First-principles data

cubic perovskite LaCuO3 / LDA (VWN) / calculated E_gap: 0.00 eV
rhombohedral CdCN2 (space group No. 166), +2.4% shear deformation between [11-20] and [0001] / MACE-MPA-0 (machine-learned potential) / strain energy per atom: 0.423 meV atom⁻¹ / shear stress: 0.409 GPa